HoUSe4 (space group C2/m); r²SCAN+rVV10; size of the spin moment μ_S per uranium atom with spin-orbit interaction, neglecting 4f moments 1.28 μ_B
Co₂CrGe (space group Fm3̄m); r2SCAN; 450 nm reflectance 54 %; 550 nm reflectance 50 %; 633 nm reflectance 48 %; 650 nm reflectance 47 %
CdCsHoTe₃ (space group Cmcm); r²SCAN+rVV10 (remark: 4f levels left out); energy above the convex hull 0.0 meV atom⁻¹; ρ 6.00 g cm⁻³; E_form (SOC) -1.283 eV/atom; vs experiment: density = 5.977 g/cm³ (orthorhombic, X-ray density)
I₆K₃LiNa₂ (space group C2/m); r²SCAN+rVV10; energy above the convex hull 19 meV atom⁻¹; cohesive energy E_c 2.83 eV/atom; ρ 3.53 g cm⁻³; E_form (SOC) -1.531 eV/atom
Cl₉Cu₂K₃Pu (space group C2/m); HSE06; calculated E_g 0.00 eV
BaO₇Rb₂U₂ (space group I4/mmm); r²SCAN+U shifted to the HSE06 gap; real part of the refractive index at 589 nm with the electric field perpendicular to c 1.93; n (E ∥ c, λ = 589 nm) 1.99
KO₂Pu (space group R3̄m); r2SCAN; effective hole mass parallel to the ab plane 0.94 m_e; c-axis hole mass m_h,c 34 m_e
NaAg2 (space group Fd-3m); r2SCAN; average Bader charge of Na 0.79 e; average Bader charge of Ag -0.39 e